## bare C54-TiSi2(001), reaction C5H13O2Si* → C3H7* + C2H6O2Si* at a full inhibitor layer of trimethoxy(propyl)silane (bound by Si(nPr)(OMe)3 → SiC5H13O2* + CH3O*; 1.3 per nm²), 1.57 nm² cell
transition-state theory on r²SCAN+rVV10 results
remark: this method missed its lab check on layers' densities and losses; other bonds change too; the product can fall back, so it assumes a further step that takes 1 s; the products may lie far above their lowest places; the slab has a lower form
log10 of the net turnover frequency in s⁻¹ at 150 °C, neglecting competing reactions: -11.1
log10 of the net turnover frequency in s⁻¹ at 250 °C, neglecting competing reactions: -9.0
log10 of the net turnover frequency in s⁻¹ at 350 °C, neglecting competing reactions: -7.5
log10 of the net turnover frequency in s⁻¹ at 450 °C, neglecting competing reactions: -6.5

## gaseous CH3F⁺, doublet, cation of: fluoromethane
ωB97X-D3(BJ) results
shortest distance from the central carbon atom to a ligand hydrogen atom: 1.089 Å
longest C–H distance from the central atom to a ligand: 1.173 Å
r(C-F): 1.283 Å
smallest fluorine–carbon–hydrogen angle: 110 degrees
∠(F–C–H)_max: 117 degrees
narrowest H–C–H angle: 75 degrees

## antipolar orthorhombic (Pbca) HfO2 with Ce on 6.25% of the cation sites, clamped to the polar phase's (111) plane at -3% biaxial strain, in its own lowest orientation, one quasi-random Hf30Ce2O64 cell
DFT-PBEsol results
remark: not checked against measurements
shortest axis of the pseudocubic unit cell: 4.976 Å
pseudocubic lattice parameter b<sub>pc</sub>, with a<sub>pc</sub> ≤ b<sub>pc</sub> ≤ c<sub>pc</sub>: 5.019 Å
longest cell edge in the pseudocubic setting: 5.176 Å

## SiH3 adsorbed on bare cubic TaN(100), distorted, coverage 0.65 per nm², intact
r²SCAN+rVV10 results
remark: this method missed its lab check; the thin slab distorts; the surface is metastable, as it has a lower form; at best metastable, as a reacted form is lower in r2SCAN+rVV10
energy of adsorption, negative when adsorption is favorable: -2.97 eV

## a-InGaZnO (In:Ga:Zn = 4:2:3), O atom (neighbours Ga at 1.98 Å (which has 6 O), In at 2.06 Å (5 O), In at 2.09 Å (5 O); 3.71 Å from the defect) at an O vacancy holding one H (charge +1; as H on metal; the missing O was bonded to 1 In, 1 Ga and 2 Zn; nearest metals Zn at 1.9 Å, Zn at 2.0 Å, Ga at 2.9 Å, Ga at 3.0 Å and In at 3.7 Å)
DFT-r2SCAN results
remark: not checked against measurements; a learned potential made the glass; includes a lasting rearrangement of the glass; without the cell's charged background, about 0.2 eV higher per unit of positive charge; with the core hole its sign may differ
O 1s binding energy shift in the initial-state approximation, relative to the O mean in the pristine film: -0.24 eV
initial-state O 1s core-level binding energy shift relative to the same atom in the defect-free structure: -0.26 eV

## sinoite (disilicon dinitride oxide), V<sub>N</sub> defect, charge +2, spin 1/2, about C1 symmetry, nucleus: Si with 1 O at 1.67 Å and 3 N at 1.71 to 1.72 Å, 5.17 Å from the atom with the most spin
DFT-HSE06 results
remark: this charge is never the stable one
site spin magnetisation (Voronoi-cell integration): 0.004 electrons
s-orbital spin population in the atom's PAW sphere: 0.001 electrons
integrated p spin density inside the atomic PAW sphere: 0.003 electrons
integrated d spin density inside the atomic PAW sphere: 0.001 electrons

## clean Zr-terminated Zr<sub>2</sub>Si(110) surface (CuAl<sub>2</sub>-type structure), cut leaving the top layer 0.87 Å over a (Si) layer, smallest surface repeat unit
DFT-r2SCAN results
remark: not checked against measurements
R<sub>inter</sub> (fraction of electrons reflected into another band): 0.22

## tetragonal (P42/nmc) HfO2 with Yb on 12.5% of the cation sites and compensating vacancies on 3.12% of the O sites, stress-free, one quasi-random Hf28Yb4O62 cell
r²SCAN+rVV10 results
remark: this method missed its lab check; the tetragonal cell is distorted, and is tetragonal only on average; the cell is held, and may deform if free; the atoms moved further after the cell was relaxed, which leaves some stress; nearer to cubic than to tetragonal
direction-averaged clamped-strain static permittivity: 25.5
lowest principal clamped static permittivity ε^S: 23.8
second-largest principal static permittivity at constant strain: 24.7
largest principal static relative permittivity ε^S: 28.1

## appearance of F⁺ from gaseous NiHF under electron impact (co-products: NiH + 2 e⁻)
B2GP-PLYP-D3(BJ)//ωB97X-D3(BJ) results
remark: not checked against measurements; spin-contaminated
thermochemical threshold at 0 K: 22.11 eV

## 2H-WSe2 (P63/mmc), Li on W's site
DFT-HSE06 results
remark: a lower state may be missing
full width at half maximum of the emission band at 300 K for hole capture at charge -2: 0.17 eV

## isolated neutral P–As atom pair, zero of energy at infinitely separated atoms, lowest electronic state obtained
scalar-relativistic MP2 results
remark: not checked against measurements
two-body interaction energy at 0.5 Å separation: 994.1 eV
two-body interaction energy at 0.6 Å separation: 557.9 eV
two-body interaction energy at 0.7 Å separation: 318.6 eV
two-body interaction energy at 0.8 Å separation: 193.1 eV
two-body interaction energy at 0.9 Å separation: 123.2 eV
two-body interaction energy at 1 Å separation: 80.68 eV

## (2×1)-reconstructed Si<sub>0.5</sub>Ge<sub>0.5</sub>(100) surface with each dimer atom terminated by one hydrogen atom, etch step (*Ge)(*Si)Si(OH)2 + H2O(g) → (*Ge)Si(OH)3 + *SiH (H2O breaking the Si-Si back bond; once the site has reacted with 1 H2O), at the Si that starts bonded to O at 1.64, O at 1.65, Si at 2.36 and Ge at 2.41 Å, whose 2.36 Å bond breaks, 1.22 nm² cell
r²SCAN+rVV10 results
remark: one random arrangement of the alloy
transition-state shift in the cell's outward dipole moment, referenced to the surface before the step: -0.07 e Å
q<sub>Hirshfeld</sub>(reacting O, TS): -0.12 e
q<sub>Hirshfeld</sub>(reacting H, TS): 0.13 e
outward dipole moment of the cell with the products adsorbed, relative to the unreacted surface: -0.12 e Å

## process that consumes Mo(CH<sub>2</sub>CHCH<sub>2</sub>)<sub>4</sub>(g) and 2 H<sub>2</sub>(g) and evolves 6 C<sub>2</sub>H<sub>4</sub>(g) per atom of solid molybdenum deposited
ωB97M(2) with measured sublimation enthalpies results
remark: the same calculation in ωB97M-V missed its lab check
heat of reaction at 298 K (ΔH): 0.32 eV

## [Ru(C<sub>4</sub>H<sub>3</sub>O<sub>6</sub>)(H<sub>2</sub>O)<sub>3</sub>] in water, octahedral, doublet, ligand bound by 1 alcohol O and 2 carboxyl O, protonated at alcohol O; ligand, in any protonation state: L-tartrate
ωB97M-V/SMD//B3LYP-D4 with 12 explicit outer waters results
net IAO charge on the outer-sphere waters: 0.10 e

## gas-phase reaction SiH2I2 + NH3 → SiH2I(NH2) + HI
transition-state theory on CCSD(T)//PBE0-D3(BJ) results
remark: not checked against measurements; the barrier from the reactants' complex may be much higher
common logarithm of the pseudo-unimolecular rate constant in s⁻¹ at 200 °C with the co-reactant at 100 Pa: 0.5
common logarithm of the pseudo-unimolecular rate constant in s⁻¹ at 300 °C with the co-reactant at 100 Pa: 0.9
common logarithm of the pseudo-unimolecular rate constant in s⁻¹ at 400 °C with the co-reactant at 100 Pa: 1.2

## amorphous SiO<sub>2</sub> surface with an OH density of 4.1 nm⁻², reaction PH2(tBu) → C4H10P* + H* (by P-H scission, with the H going to the surface's O, opening one of the surface's Si-O bonds; PH2(tBu) = (tert-butyl)phosphine), A = 1.45 nm², P = 10 Pa
transition-state theory on ωB97M-V//r²SCAN+rVV10 results
remark: r2SCAN+rVV10 missed its lab check on sticking probabilities; a lower path may exist; one patch of a glass that a learned potential made; the product can fall back, so it assumes a further step that takes 1 s; the slab has a lower form; with estimated vibrations
log10 of the net turnover frequency in s⁻¹ at 150 °C, neglecting competing reactions: -24.6
log10 of the net turnover frequency in s⁻¹ at 250 °C, neglecting competing reactions: -20.5
log10 of the net turnover frequency in s⁻¹ at 350 °C, neglecting competing reactions: -19.3
log10 of the net turnover frequency in s⁻¹ at 450 °C, neglecting competing reactions: -18.6

## amorphous In-Zn oxide (In:Zn = 1:1), O atom (bonded to 1 In and 3 Zn at 1.91 to 2.32 Å), defect-free, quenched sample 1
HSE06 on r²SCAN geometries results
remark: such values missed their lab check; a learned potential made the glass
¹⁷O NMR quadrupolar coupling parameter C_Q: 3.70 MHz

## 4H-silicon carbide, Ti<sub>i</sub> defect, 4H polytype, charge +3, spin 1/2, about Cs symmetry, nucleus: Si with 4 C at 1.84 to 1.97 Å and 1 Ti at 2.54 Å, 2.54 Å from the atom with the most spin
DFT-HSE06 results
remark: the isotropic part lacks core polarization
smallest-magnitude principal value of the ²⁹Si hyperfine tensor: 3.52 MHz
middle principal silicon-29 HFC value by magnitude: 4.61 MHz
largest-magnitude principal value of the ²⁹Si hyperfine tensor: 6.78 MHz

## decomposition of surface-bound C<sub>2</sub>H<sub>2</sub> to 2 surface-bound CH fragments on the Rh(111) facet
rev-vdW-DF2 results
remark: this method missed its lab check
activation energy (E<sub>a</sub>) relative to the adsorbed reactant state: 0.68 eV
transition-state energy referenced to the vapour-phase reactant: -2.18 eV

## the gas-phase dissociation MgF(NH2) → MgF + NH2
B2GP-PLYP-D3(BJ)//ωB97X-D3(BJ) results
remark: not checked against measurements
bond dissociation energy D_0: 3.48 eV

## gas-phase reaction WCl4(NH2)2 → WCl4(NH2) + NH2
PBE0-D3(BJ) results
remark: not checked against measurements
bond dissociation enthalpy at 298 K: 203.7 kJ mol⁻¹
entropy of reaction at 298 K and 1 bar: 180 J/(mol K)

## alpha-Al2O3 (R-3c), vacancy of Al, net spin 3 μB at charge 0 and 2 μB at charge -1
DFT-r2SCAN results
remark: the spin is unsure; from an extrapolated curve; such barriers missed their lab check, and real ones can be far lower
E<sub>b</sub>,p (classical, CC diagram, q = -1 before capture): 0.02 eV

## amorphous HfO<sub>2</sub> surface with an OH density of 6.7 nm⁻², reaction ZrCl4 → ZrCl3* + Cl*, A = 1.19 nm², P = 10 Pa
transition-state theory on r²SCAN+rVV10 results
remark: this method missed its lab check on sticking probabilities; includes a surface proton's move; one patch of a glass that a learned potential made; the product can fall back, so it assumes a further step that takes 1 s
log10 of the net turnover frequency in s⁻¹ at 150 °C, neglecting competing reactions: -4.4
log10 of the net turnover frequency in s⁻¹ at 250 °C, neglecting competing reactions: -3.4
log10 of the net turnover frequency in s⁻¹ at 350 °C, neglecting competing reactions: -2.8
log10 of the net turnover frequency in s⁻¹ at 450 °C, neglecting competing reactions: -2.3

## yttrium sulfide (Y<sub>5</sub>S<sub>7</sub>) (C2/m), relaxed using the r2SCAN functional, b the shortest axis and a the longest
LAK + Boltzmann transport with a constant mean free path results
remark: the same calculation in r2SCAN missed its lab check; a component's sign depends on the scattering that is assumed; so anisotropic that a polycrystal's value can lie far from the mean
ordinary Hall effect (OHE) coefficient averaged over orientations at 295 K (weak field, negative for electrons): -2.86 ×10⁻¹⁰ m³/C